When Ti₂Au₈Zn [C2/m] is calculated with DFT-r2SCAN, the CIE 1976 lightness is 77, the a* value is 1, the b* coordinate in CIELAB colour space is -3 and the C* value in CIELAB color space is 3.
When ScHf₂Ir₉ [P4/mmm] is calculated with DFT-r2SCAN, the CIE 1976 lightness is 79, the a* value is 1, the b* coordinate in CIELAB colour space is 9 and the C* value in CIELAB color space is 9.
When Sc₆As₂PS₃ [C2/m] is calculated with DFT-r2SCAN, the CIE 1976 lightness is 59, the a* value is -2, the b* coordinate in CIELAB colour space is -6 and the C* value in CIELAB color space is 6.
We ran r²SCAN+rVV10 on LaScAs [P4/nmm] and found that its CIE 1976 lightness is 68, its a* value is 1, its b* coordinate in CIELAB colour space is 7 and its C* value in CIELAB color space is 7.
We ran DFT-r2SCAN on La₂PtCu₃As₄ [P-4m2] and found that its CIE 1976 lightness is 77, its a* value is 0.00, its b* coordinate in CIELAB colour space is 1 and its C* value in CIELAB color space is 1.
When NaLaCo₄P₄ [P4/mmm] is calculated with DFT-r2SCAN, the CIE 1976 lightness is 75, the a* value is -2, the b* coordinate in CIELAB colour space is 4 and the C* value in CIELAB color space is 4.
We ran DFT-r2SCAN on Ag₅Ga₂Al₄ [C2/m] and found that its CIE 1976 lightness is 89, its a* value is 1, its b* coordinate in CIELAB colour space is 2 and its C* value in CIELAB color space is 2.
When SrAmVO₄ [I4mm] is calculated with r²SCAN+U, the CIE 1976 lightness is 36, the a* value is -4, the b* coordinate in CIELAB colour space is -13 and the C* value in CIELAB color space is 14.
When La₂Pd₃Al₄Si [P-4m2] is calculated with DFT-r2SCAN, the CIE 1976 lightness is 80, the a* value is -1, the b* coordinate in CIELAB colour space is 4 and the C* value in CIELAB color space is 4.
We ran DFT-r2SCAN on HfMoSn₄ [I4/mcm] and found that its CIE 1976 lightness is 79, its a* value is 1, its b* coordinate in CIELAB colour space is 0.00 and its C* value in CIELAB color space is 1.
When RbKHg2As2 [P-3m1] is calculated with r²SCAN+rVV10, the CIE 1976 lightness is 64, the a* value is -4, the b* coordinate in CIELAB colour space is -8 and the C* value in CIELAB color space is 9.
We ran DFT-r2SCAN on LaAuN [P4/nmm] and found that its CIE 1976 lightness is 65, its a* value is 1, its b* coordinate in CIELAB colour space is 7 and its C* value in CIELAB color space is 8.
When La₃Se₅ [P6₃/mcm] is calculated with r²SCAN+rVV10, the CIE 1976 lightness is 58, the a* value is -1, the b* coordinate in CIELAB colour space is -8 and the C* value in CIELAB color space is 9.
We ran DFT-r2SCAN on TcIr [P-6m2] and found that its CIE 1976 lightness is 87, its a* value is -3, its b* coordinate in CIELAB colour space is 1 and its C* value in CIELAB color space is 3.
We ran r²SCAN+rVV10 on InSnTe₂ [R-3m] and found that its CIE 1976 lightness is 86, its a* value is -4, its b* coordinate in CIELAB colour space is 4 and its C* value in CIELAB color space is 6.
When Co₃NiSi₄ [R3] is calculated with DFT-r2SCAN, the CIE 1976 lightness is 73, the a* value is -3, the b* coordinate in CIELAB colour space is 3 and the C* value in CIELAB color space is 4.
When Ti5Co4In [P4/mmm] is calculated with DFT-r2SCAN, the CIE 1976 lightness is 75, the a* value is 2, the b* coordinate in CIELAB colour space is -3 and the C* value in CIELAB color space is 4.
When Sc4Rh3Al [P4/mmm] is calculated with DFT-r2SCAN, the CIE 1976 lightness is 67, the a* value is 13, the b* coordinate in CIELAB colour space is 2 and the C* value in CIELAB color space is 13.
When Sc₃Mg₃PdPt₂ [P-62m] is calculated with DFT-r2SCAN, the CIE 1976 lightness is 82, the a* value is -1, the b* coordinate in CIELAB colour space is 10 and the C* value in CIELAB color space is 10.
We ran DFT-r2SCAN on Ca₂Pd₃Au [R-3m] and found that its CIE 1976 lightness is 80, its a* value is 1, its b* coordinate in CIELAB colour space is 5 and its C* value in CIELAB color space is 6.
We ran r²SCAN+rVV10 on Ac₄NiRhBr₂ [P2/m] and found that its CIE 1976 lightness is 63, its a* value is 5, its b* coordinate in CIELAB colour space is -2 and its C* value in CIELAB color space is 6.
We ran DFT-r2SCAN on ScNi₂Ge₃ [I4/mmm] and found that its CIE 1976 lightness is 77, its a* value is 1, its b* coordinate in CIELAB colour space is 2 and its C* value in CIELAB color space is 2.
We ran DFT-r2SCAN on TmIr [Pm-3m] and found that its CIE 1976 lightness is 83, its a* value is -4, its b* coordinate in CIELAB colour space is 36 and its C* value in CIELAB color space is 36.
We ran DFT-r2SCAN on Y₈CN₃S₃ [R-3m] and found that its CIE 1976 lightness is 55, its a* value is -5, its b* coordinate in CIELAB colour space is 10 and its C* value in CIELAB color space is 11.